Computed values

[PBEsol on HSE06 geometries] β-Si3N4 in P63/m, B on Si's site next to B on Si's site, charge -1, spin 1/2, about Cs symmetry, nucleus: N with 2 B at 1.71 to 1.73 Å and 1 Si at 1.81 Å, with the most spin: isotropic hyperfine parameter A_iso of ¹⁴N = 23.9 MHz, nitrogen-14 anisotropic hyperfine parameter (A∥ − a)/2 = 32.9 MHz, ¹⁴N NQCC = 2.36 MHz, atomic spin population (Voronoi partitioning) = 0.674 electrons
[PBEsol on HSE06 geometries] AlN (aluminum nitride), carbon interstitial defect, charge +3, spin 1/2, about C3v symmetry, nucleus: N with 4 Al at 1.83 to 1.91 Å, 3.41 Å from the atom with the most spin, mean of 3 alike (remark: this charge is never the stable one; a lower, rearranged state exists): isotropic hyperfine parameter A_iso of ¹⁴N = 2.40 MHz, nitrogen-14 anisotropic hyperfine parameter (A∥ − a)/2 = 0.48 MHz, ¹⁴N NQCC = 0.14 MHz, atomic spin population (Voronoi partitioning) = 0.008 electrons
[PBEsol on HSE06 geometries] wurtzite GaN in P63mc, Si on Ga's site next to a vacancy of Ga, charge -1, spin 1/2, about C1 symmetry, nucleus: N with 4 Ga at 1.95 to 1.96 Å, 2.97 Å from the atom with the most spin: isotropic hyperfine parameter A_iso of ¹⁴N = 3.80 MHz, nitrogen-14 anisotropic hyperfine parameter (A∥ − a)/2 = 2.03 MHz, ¹⁴N NQCC = 0.07 MHz, atomic spin population (Voronoi partitioning) = 0.038 electrons
[DD-PBE0 on HSE06 geometries] sinoite (disilicon dinitride oxide), defect pair of a hydrogen interstitial defect and a hydrogen interstitial defect, charge +1, spin 1/2, about C1 symmetry, nucleus: N with 1 H at 1.06 Å and 3 Si at 1.82 to 1.84 Å, 2.55 Å from the atom with the most spin (remark: this charge is never the stable one): isotropic hyperfine parameter A_iso of ¹⁴N = 11.6 MHz, nitrogen-14 anisotropic hyperfine parameter (A∥ − a)/2 = 3.49 MHz, ¹⁴N NQCC = 1.21 MHz, atomic spin population (Voronoi partitioning) = 0.053 electrons